Computed values

- tetragonal bismuth(III) oxyiodide (space group No. 129): r2SCAN+rVV10 (remark: doubtful: it includes the strain energy of another functional's geometry) formation energy per atom -1.2 eV atom⁻¹
- In₅GaPAs₅ (space group No. 156): MACE-MPA-0 (machine-learned potential) formation energy per atom -0.2 eV atom⁻¹
- CoCuSi₂ (space group No. 31): GGA-PBEsol (remark: doubtful: it includes the strain energy of another functional's geometry) formation energy per atom -0.3 eV atom⁻¹
- SrMg₂CaH₈ (space group No. 164): LDA formation energy per atom -0.4 eV atom⁻¹
- In₇P₄As₂Sb (space group No. 8): GGA-PBEsol formation energy per atom -0.2 eV atom⁻¹
- In₃GaP₃As (space group No. 25): PET-MAD-S 1.6 (machine-learned potential) formation energy per atom -0.4 eV atom⁻¹
- MgAg₆Cl₈ (space group No. 225): GGA-PBEsol formation energy per atom -0.7 eV atom⁻¹
- Lu₉V₁₀Ge₁₀ (space group No. 71): GGA-PBE formation energy per atom -0.5 eV atom⁻¹
- Cd₂MnZnTe₄ (space group No. 8): GGA-PBE (remark: doubtful: it includes the strain energy of another functional's geometry) formation energy per atom -0.3 eV atom⁻¹
- strontium iron niobate (space group No. 123): GGA-PBE formation energy per atom -2.5 eV atom⁻¹
- SiSeCl2 (space group C2/m): LDA (remark: doubtful: it includes the strain energy of another functional's geometry) formation energy per atom -0.4 eV atom⁻¹
- ScCoB₄ (space group No. 55): GGA-PBE formation energy per atom -0.6 eV atom⁻¹